Calculated properties

Q: What does r²SCAN + harmonic transition-state theory give for an O vacancy near the interface of a-Al$_2$O$_3$ on In$_2$O$_3$(001) in the bixbyite (Ia-3) structure (7.3 Å into the bixbyite In2O3 from interface 1, total charge +2, reaction: H in the O vacancy + H on a nearby anion → the vacancy + H2) (remark: one path at one site in one model; may include a change elsewhere in the stack; an end point may not be fully relaxed; only H's modes are counted; no tunnelling; not checked against measurements)?
A: The forward kinetic isotope effect, k$_H$/k$_D$, at 125 °C is 2.5 and the forward kinetic isotope effect, k$_H$/k$_D$, at 400 °C is 1.9.